Computed values

## CrMnYSi2 (I-4m2, tetragonal), Cu_{Mn}, on 1 of 5 sublattice sites
r²SCAN results
a-axis lattice constant: 4.001 Å
unit-cell edge length c: 10.48 Å
average distance from the dopant site to its 4 nearest neighbors: 2.416 Å
relative change in volume per atom: -0.574 %

## Al2Ni2Y (I4/mmm, tetragonal)
r²SCAN results
a-axis lattice constant: 4.053 Å
unit-cell edge length c: 19.77 Å